compound	case	functional	remark	pseudocubic lattice parameter, shortest axis [Å]	intermediate pseudocubic lattice parameter [Å]	max(a_pc, b_pc, c_pc) [Å]
antipolar orthorhombic (Pbca) Hf0.5Zr0.5O2 co-doped with 12.5 cat.% Ga and 12.5 cat.% Nb	stress-free, one quasi-random Hf12Zr12Ga4Nb4O64 cell	LDA	not checked against measurements	4.917	4.977	5.145
antipolar orthorhombic (Pbca) HfO2 with Ce on 6.25% of the cation sites	clamped to the polar phase's (001) plane at -2% biaxial strain, in its own lowest orientation, one quasi-random Hf30Ce2O64 cell	r2SCAN+rVV10	not checked against measurements	4.945	5.147	5.247
P42/nmc-phase Hf0.5Zr0.5O2 whose cation sites are 3.12% Ca and whose O sites are 1.56% vacant, the vacancies compensating the dopant	clamped to the polar phase's (111) plane at 0% biaxial strain, in its own lowest orientation, one quasi-random Zr16Hf15CaO63 cell	LDA	not checked against measurements	5.022	5.025	5.117
P42/nmc-phase HfO2 whose cation sites are 3.12% Ca and whose O sites are 1.56% vacant, the vacancies compensating the dopant	clamped to the polar phase's (001) plane at 0% biaxial strain, in its own lowest orientation, one quasi-random Hf31CaO63 cell	PBEsol	not checked against measurements	5.021	5.058	5.232
monoclinic (P21/c) HfO2 with Gd on 6.25% and Sc on 6.25% of cation sites and compensating vacancies on 3.12% of O sites	stress-free, one quasi-random Hf28Gd2Sc2O62 cell	HSE06	not checked against measurements	5.164	5.184	5.309
polar orthorhombic (Pca21) Hf0.5Zr0.5O2 with Ge on 6.25% of the cation sites	clamped to the polar phase's (001) plane at +2% biaxial strain, in its own lowest orientation, one quasi-random Hf15Zr15Ge2O64 cell	LDA	not checked against measurements	4.916	5.076	5.318
m-ZrO2 (P21/c)	clamped to the polar phase's (101) plane at +2% biaxial strain, in its own lowest orientation	PBEsol	not checked against measurements	5.021	5.113	5.152
monoclinic (P21/c) HfO2 with Zr on 75% of the cation sites	stress-free, one quasi-random Zr24Hf8O64 cell	HSE06	-	5.144	5.191	5.318
Pbca-Hf0.25Zr0.75O2 (antipolar orthorhombic polymorph)	stress-free, one quasi-random Zr24Hf8O64 cell	PBEsol	-	5.014	5.065	5.241
monoclinic (P21/c) ZrO2 with La on 6.25% and Ce on 3.12% of cation sites and compensating vacancies on 1.56% of O sites	stress-free, one quasi-random Zr29La2CeO63 cell	r2SCAN+rVV10	not checked against measurements	5.162	5.275	5.297
tetragonal (P42/nmc) Hf0.5Zr0.5O2 with N on 6.25% of the anion sites and compensating vacancies on 3.12% of the O sites	stress-free, one quasi-random Hf16Zr16O58N4 cell	HSE06	not checked against measurements; the tetragonal cell is distorted, and is tetragonal only on average	5.083	5.083	5.149
tetragonal (P42/nmc) Hf0.5Zr0.5O2 with Ba on 3.12% of the cation sites and compensating vacancies on 1.56% of the O sites	stress-free, one quasi-random Zr16Hf15BaO63 cell	r2SCAN+rVV10	not checked against measurements; the tetragonal cell is distorted, and is tetragonal only on average	5.110	5.112	5.152
P42/nmc-phase ZrO2 whose cation sites are 6.25% Fe and whose O sites are 1.56% vacant, the vacancies compensating the dopant	stress-free, one quasi-random Zr30Fe2O63 cell	PBEsol	not checked against measurements	5.066	5.068	5.166
monoclinic (P21/c) Hf0.5Zr0.5O2 with Gd on 6.25% of the cation sites and compensating vacancies on 1.56% of the O sites	clamped to the polar phase's (001) plane at +3% biaxial strain, in its own lowest orientation, one quasi-random Hf15Zr15Gd2O63 cell	PBEsol	not checked against measurements	5.125	5.204	5.417
Hf0.5Zr0.5O2 with the monoclinic P21/c structure, Ba acceptors on 3.12% of the cation sublattice, O-site vacancies (1.56%) providing charge compensation	clamped to the polar phase's (111) plane at 0% biaxial strain, in its own lowest orientation, one quasi-random Zr16Hf15BaO63 cell	PBEsol	not checked against measurements	5.102	5.195	5.387
antipolar orthorhombic Pbca HfO2 with an antimony cation fraction of 18.8% and a compensating oxygen-vacancy concentration of 4.69% of O sites	stress-free, one quasi-random Hf26Sb6O61 cell	LDA	not checked against measurements; a more distorted form of the stress-free antipolar phase is lower	4.989	5.071	5.222
Hf0.5Zr0.5O2 with the monoclinic P21/c structure, Sb acceptors on 6.25% of the cation sublattice, O-site vacancies (1.56%) providing charge compensation	stress-free, one quasi-random Hf15Zr15Sb2O63 cell	LDA	not checked against measurements	5.077	5.184	5.238
Sr-substituted polar orthorhombic ZrO2 with Sr on 3.12% of cation sites and 1.56% of the O sites vacant to compensate it	clamped to the polar phase's (001) plane at 0% biaxial strain, in its own lowest orientation, one quasi-random Zr31SrO63 cell	PBEsol	not checked against measurements	5.056	5.094	5.267
In/Ta co-doped tetragonal ZrO2 (P42/nmc) with 6.25% In and 6.25% Ta on the cation sites	stress-free, one quasi-random Zr28In2Ta2O64 cell	r2SCAN	not checked against measurements	5.090	5.092	5.246
antipolar orthorhombic Pbca Hf0.5Zr0.5O2 with an aluminum cation fraction of 6.25% and a compensating oxygen-vacancy concentration of 1.56% of O sites	clamped to the polar phase's (111) plane at +2% biaxial strain, in its own lowest orientation, one quasi-random Hf15Zr15Al2O63 cell	r2SCAN	not checked against measurements	5.056	5.107	5.267
tetragonal (P42/nmc) Hf0.5Zr0.5O2 with Ti on 6.25% of the cation sites	clamped to the polar phase's (001) plane at -1% biaxial strain, in its own lowest orientation, one quasi-random Hf15Zr15Ti2O64 cell	PBEsol	not checked against measurements; the tetragonal cell has distorted in this method	4.964	5.113	5.181
tetragonal (P42/nmc) HfO2 with Ce on 12.5% of the cation sites	clamped to the polar phase's (001) plane at +2% biaxial strain, in its own lowest orientation, one quasi-random Hf28Ce4O64 cell	LDA	not checked against measurements; the tetragonal cell is distorted, and is tetragonal only on average	5.102	5.133	5.322
m-HfO2 (P21/c)	clamped to the polar phase's (111) plane at +1% biaxial strain, in its own lowest orientation	r2SCAN	not checked against measurements	4.923	5.085	5.290
antipolar orthorhombic Pbca ZrO2 with an aluminum cation fraction of 6.25% and a compensating oxygen-vacancy concentration of 1.56% of O sites	clamped to the polar phase's (001) plane at +1% biaxial strain, in its own lowest orientation, one quasi-random Zr30Al2O63 cell	r2SCAN+rVV10	not checked against measurements	4.978	5.094	5.309
La/Ta co-doped tetragonal Hf0.5Zr0.5O2 (P42/nmc) with 3.12% La and 3.12% Ta on the cation sites	stress-free, one quasi-random Hf15Zr15LaTaO64 cell	r2SCAN+rVV10	not checked against measurements	5.080	5.084	5.211
antipolar orthorhombic (Pbca) Hf0.5Zr0.5O2 with Sc on 6.25% of the cation sites and compensating vacancies on 1.56% of the O sites	clamped to the polar phase's (111) plane at 0% biaxial strain, in its own lowest orientation, one quasi-random Hf15Zr15Sc2O63 cell	PBEsol	not checked against measurements	5.011	5.078	5.224
vacancy-compensated P42/nmc ZrO2 with 12.5 cation% La and 3.12% of the O sites empty (dopants filling adjacent cation layers in sequence, layer normal along c of the polar phase)	stress-free, Zr28La4O62 cell	LDA	not checked against measurements; the tetragonal cell is distorted, and is tetragonal only on average	5.101	5.126	5.155
non-polar orthorhombic (Pbcn) Hf0.5Zr0.5O2 with Gd on 6.25% of the cation sites and F on 3.12% of the anion sites	stress-free, one quasi-random Hf15Zr15Gd2O62F2 cell	r2SCAN+rVV10	not checked against measurements	5.012	5.205	5.666
tetragonal (P42/nmc) ZrO2 co-doped with Gd on 6.25% and Ge on 3.12% of the cation sites, with compensating vacancies on 1.56% of the O sites	stress-free, one quasi-random Zr29Gd2GeO63 cell	r2SCAN	not checked against measurements	5.116	5.116	5.200
antipolar orthorhombic (Pbca) Hf0.5Zr0.5O2 with Gd on 12.5% of the cation sites, Si on 6.25% of the cation sites and compensating vacancies on 3.12% of the O sites	stress-free, one quasi-random Hf13Zr13Gd4Si2O62 cell	r2SCAN+rVV10	not checked against measurements	5.075	5.111	5.209
antipolar orthorhombic (Pbca) Hf0.5Zr0.5O2	clamped to the polar phase's (111) plane at +3% biaxial strain, in its own lowest orientation, one quasi-random Hf16Zr16O64 cell	r2SCAN	not checked against measurements	5.103	5.136	5.318
Si-doped m-ZrO2 (P21/c), 6.25 cat% Si	clamped to the polar phase's (001) plane at +1% biaxial strain, in its own lowest orientation, one quasi-random Zr30Si2O64 cell	r2SCAN	not checked against measurements	5.110	5.205	5.382